Computed values

An O atom (bonded to 4 In; 2.99 Å from the defect) at an O vacancy holding two H (charge +2; as one H on metal and a hydroxyl; the missing O was bonded to 2 In, 1 Ga and 1 Zn; nearest metals In at 2.1 Å, Zn at 2.2 Å, In at 2.2 Å, Ga at 2.4 Å and Ga at 3.7 Å) in amorphous oxide with a metal composition of In:Ga:Zn = 10:1:1 was studied in r2SCAN meta-GGA (remark: such values missed their lab check; a learned potential made the glass), where its C_Q(¹⁷O) equals 1.88 MHz and its electric field gradient asymmetry parameter equals 0.27. the reaction Si2H6* → 2 SiH3* on Ru(0001) precovered with 11.8 Si per nm² (1.02 nm² cell) was studied in optB88-vdW//rev-vdW-DF2 (remark: not checked against measurements; the surface itself rearranges; the layer rearranges into a lower form than its reference; the layer has a lower arrangement that the search missed), where its reaction energy relative to isolated adsorbed species, without coadsorbate interactions equals -1.63 eV. interstitial H atom in the vicinity of the a-Al2O3/a-InGaZn4O7 interface (3.9 Å deep in the amorphous InGaZn4O7 measured from interface #2, number of bonds: 1 to O for charge +1 e, 1 to In and 1 to Zn for charge -1 e) was studied in HSE06 hybrid DFT (remark: one site in one model; one charge is only metastable; includes a wider rearrangement of the stack; its depth differs with its charge; this method missed its lab check; includes rebonding), where its configuration-coordinate difference ΔQ between the +1 and 0 charge states equals 13.0 amu^½ Å. Within transition-state theory on HSE06-D3(BJ)//r²SCAN+rVV10, the reaction tBuCOOH → C5H10O2(CH3)* (in which the surface's Si-C bond parts, with what it took from the surface in brackets; tBuCOOH = pivalic acid) on SiOCH model surface of methylated a-SiO2 (2.8 Si-CH3/nm², 1.4 OH/nm²) (A = 1.45 nm², P = 10 Pa) (remark: r2SCAN+rVV10 missed its lab check on sticking probabilities; one patch of a glass that a learned potential made; the slab may have a lower form; with estimated vibrations) is found to have a log10 of the net rate per site in s⁻¹ at 150 °C, ignoring competing reactions of -31.8, a log10 of the net rate per site in s⁻¹ at 250 °C, ignoring competing reactions of -26.0, a log10 of the net rate per site in s⁻¹ at 350 °C, ignoring competing reactions of -22.0 and a log10 of the net rate per site in s⁻¹ at 450 °C, ignoring competing reactions of -19.2. Interstitial Ir in monoclinic HfO2 (P21/c) (in its lowest form at each charge) was studied in r2SCAN meta-GGA (remark: not checked against measurements), where its (+1/+2) level relative to the valence band maximum equals 1.62 eV, its linear pressure coefficient of ε(+2/+1) − E_VBM equals 12 meV/GPa and its pressure coefficient of the depth of the (+2/+1) charge transition level below the conduction band edge equals -7 meV/GPa. Within PBEsol on HSE06 geometries, a Fe substitutional in diamond cubic silicon (No. 227) (charge 0, spin 2, about Cs symmetry, nucleus: Si with 4 Si at 2.34 to 2.36 Å, 3.87 Å from the atom with the most spin, mean of 2 alike) (remark: not a gapped ground state in this method) is found to have a net spin within the atom's Voronoi cell of 0.032 electrons. Within ωB97M-V//ωB97X-D3(BJ), the gas-phase dissociation HfCl2(OMe)⁺ → HfCl(OMe) + Cl⁺ (remark: not checked against measurements; the spin-orbit correction may lower a closed shell slightly too much) is found to have a dissociation energy (T = 0 K) of 10.89 eV. tetragonal (P42/nmc) ZrO2 with Sc on 6.25% of the cation sites and compensating vacancies on 1.56% of the O sites (stress-free, one quasi-random Zr30Sc2O63 cell) was studied in r²SCAN+rVV10, where its mean Born dynamical charge of Sc equals 3.98 e, its mean Born dynamical charge of Zr equals 5.42 e and its mean Born dynamical charge of O equals -2.71 e. Within r²SCAN + Boltzmann transport with a constant mean free path, LaNi4Si (Cmmm) (r2SCAN structure, axes c < a < b) (remark: not checked against measurements) is found to have a relative resistivity change in a transverse magnetic field (orbital effect, averaged over three axes, B times mean free path of 100 T nm) of 1.6 %, a relative resistivity change in a transverse magnetic field (orbital effect, averaged over three axes, B times mean free path of 1000 T nm) of 42 %, a longitudinal orbital MR ratio [ρ(B) − ρ(0)]/ρ(0) at Bℓ = 100 T nm, three-axis mean of 1.0 % and a longitudinal orbital MR ratio [ρ(B) − ρ(0)]/ρ(0) at Bℓ = 1000 T nm, three-axis mean of 25 %. dissociation of adsorbed CO into C* and O* on Co(0001) was studied in optB88-vdW//rev-vdW-DF2 (remark: the same calculation in rev-vdW-DF2 missed its lab check), where its reaction barrier measured from the adsorbed reactant equals 2.31 eV and its transition-state level on the energy profile, with the gas-phase reactant as zero equals 0.60 eV. the gas-phase oxidative addition MoCp(CO)(NO) + H2O → MoHCp(OH)(CO)(NO) was studied in ωB97X-D3(BJ) (ωB97X-V for some structures), where its Δ_rS(298 K, 1 bar) equals -150.7 J/(mol K) and its ΔZPVE from reactants to products equals 2.4 kJ mol⁻¹. Y2MgCu2 (No. 127) (crystal structure from r2SCAN) was studied in r²SCAN+SOC + Boltzmann transport with a constant relaxation time (remark: the same calculation in r2SCAN missed its lab check on Hall coefficients for a constant mean free path; the mean Hall coefficient's sign depends on the scattering that is assumed), where its ordinary R_H (B ∥ a, B → 0, 295 K) equals 0.666 ×10⁻¹⁰ m³/C, its R_H (ordinary, B → 0, B ∥ c, T = 295 K, negative if electron-like) equals 0.940 ×10⁻¹⁰ m³/C and its low-field ordinary Hall constant at 295 K, averaged over field directions (positive if hole-like) equals 0.757 ×10⁻¹⁰ m³/C.